Computed values

1. AlGa2In2N7Sc2 (space group Cm, no. 8): DFT-PBEsol (remark: doubtful: the cell and its end members may not have kept one structure) mixing energy relative to Sc2In2Ga3N7 and Sc2In2Al3N7 in the Cm structure 2.261 meV per atom
2. yttrium zinc selenide Y6ZnSe5 (space group C2/m, no. 12), neutral vacancy on the Se sublattice (V_{Se}) (site 3 of 3), calculated in a cell of 36 atoms: DFT-r2SCAN DOS near EF (about ±0.4 eV) 0.381 states/eV per atom
3. scandium sulfide Sc5S6 (space group C2/m, no. 12): DFT-HSE06 (remark: doubtful: it includes the strain energy of another functional's geometry) ΔHf -2.2 eV/atom
4. manganese aluminum (MnAl), (100)-cut slab, approximately 8 Å thick, indexed in the ordered unit cell, with In on the outermost Al sites: MS-PBEl (remark: doubtful) E_vac − EF 4.3 eV
5. Ca2Pd4AgSb3 (space group P-4m2): MACE-MPA-0 (machine-learned potential) bulk elastic modulus 72 GPa
6. Cd3Se2S (space group F222): DFT-r2SCAN Hill-averaged shear modulus GH 15.72 GPa, aggregate Young's modulus Y (VRH) 43.04 GPa, ν_VRH 0.369, polycrystalline longitudinal sound velocity 3.793 km s⁻¹, transverse wave speed cT in a polycrystalline solid 1.728 km s⁻¹, Debye temperature from elastic constants 191.6 K
7. S2Se4Sn3 (space group Cm, no. 8): MACE-MPA-0+D3(BJ) (machine-learned potential) Hill-averaged shear modulus GH 18.76 GPa, aggregate Young's modulus Y (VRH) 46.56 GPa, largest normal-mode wavenumber at the simulation cell's Brillouin-zone center 296.9 1/cm, mixing energy relative to SnS2 and SnSe2 in the R-3m structure 5.741 meV per atom, ν_VRH 0.241
8. AsGa4N3 (space group Pm, no. 6), neutral vacancy on the N sublattice (V_{N}) (site 4 of 6), 32 atoms per supercell, pure elements as reference: DFT-HSE06 (remark: doubtful: it includes the strain energy of another functional's geometry) ΔEf 3.1 eV
9. In2Al4N3P3 (space group P1), Cd substituting for In (site 1 of 2), 1 in 4: DFT (LDA) DOS near EF (about ±0.4 eV) 0.142 states/eV per atom
10. intermetallic Zr6IrBi2 (space group P-62m, no. 189): TM calculated VBM–CBM gap 0.0 eV
11. CSScY (space group P6_3mc, no. 186), (11-20) facet, thickness t = 7.1 Å: DFT-HSE06 calculated lowest direct bandgap 1.774 eV
12. rubidium copper tantalum selenide Rb2CuTaSe4 (space group Fddd, no. 70), (010) facet, thickness t = 6.9 Å: DFT-PBEsol ionization potential (IP) 4.3 eV